First-principles data

r2SCAN+U gives Ni4MgO8 (space group R-3m) a largest atom-resolved magnetic moment of 1.70 μB, a spontaneous magnetization of 0.00 T and an energy advantage of parallel spin alignment over the best alternative arrangement of -5 meV per magnetic atom.

r2SCAN predicts that RuMnCaGe2 (space group I-4m2) has a largest atom-resolved magnetic moment of 3.37 μB, a spontaneous magnetization of 0.40 T, an absolute value of the spin polarization at EF of 22 % and an energy advantage of parallel spin alignment over the best alternative arrangement of 28 meV per magnetic atom.

r2SCAN+rVV10 gives RhCaTeO6 (space group P312) (remark: the magnetic order is undecided) a largest atom-resolved magnetic moment of 0.50 μB, a spontaneous magnetization of 0.10 T and an energy advantage of parallel spin alignment over the best alternative arrangement of 0.0 meV per magnetic atom.

HSE06 predicts that Ta2Ba3O7 (space group I4/mmm) has a largest atom-resolved magnetic moment of 0.12 μB and a spontaneous magnetization of 0.04 T.

r2SCAN predicts that V10SrO15 (space group Cmce) (remark: the magnetic order is undecided) has a largest atom-resolved magnetic moment of 1.56 μB, a spontaneous magnetization of 0.17 T and an energy advantage of parallel spin alignment over the best alternative arrangement of -87 meV per magnetic atom.

r2SCAN gives RhCo2Mn3As3 (space group Amm2) a largest atom-resolved magnetic moment of 3.80 μB, a spontaneous magnetization of 0.91 T, an absolute value of the spin polarization at EF of 22 % and an energy advantage of parallel spin alignment over the best alternative arrangement of 14 meV per magnetic atom.

r2SCAN gives MoPd15Se32 (space group P-1) (remark: the magnetic order is undecided) a largest atom-resolved magnetic moment of 1.96 μB, a spontaneous magnetization of 0.03 T, an absolute value of the spin polarization at EF of 23 % and an energy advantage of parallel spin alignment over the best alternative arrangement of 0.0 meV per magnetic atom.

r2SCAN+U gives Na12Co4SiO28C4P3 (space group P1) (remark: the magnetic order is undecided) a largest atom-resolved magnetic moment of 2.89 μB, a spontaneous magnetization of 0.02 T and an energy advantage of parallel spin alignment over the best alternative arrangement of -4 meV per magnetic atom.

r2SCAN+U gives FeGa7Mo8O32 (space group Fmm2) a largest atom-resolved magnetic moment of 3.98 μB, a spontaneous magnetization of 0.00 T and an energy advantage of parallel spin alignment over the best alternative arrangement of -21 meV per magnetic atom.

r2SCAN predicts that CaCu5-type Co5Gd has a largest atom-resolved magnetic moment of 7.30 μB, a spontaneous magnetization of 0.10 T, an absolute value of the spin polarization at EF of 80 % and an energy advantage of parallel spin alignment over the best alternative arrangement of -63 meV per magnetic atom. In experiments on Co5Gd (P6/mmm), the saturation magnetisation is 0.363 T (CaCu5 type).

r2SCAN predicts that AuPd4 (space group I4/m) has a largest atom-resolved magnetic moment of 0.33 μB, a spontaneous magnetization of 0.20 T, an absolute value of the spin polarization at EF of 68 % and an energy advantage of parallel spin alignment over the best alternative arrangement of 7 meV per magnetic atom.

r2SCAN predicts that Co2Ca3O7 (space group Cmc21) has a largest atom-resolved magnetic moment of 0.87 μB, a spontaneous magnetization of 0.00 T and an energy advantage of parallel spin alignment over the best alternative arrangement of -6 meV per magnetic atom.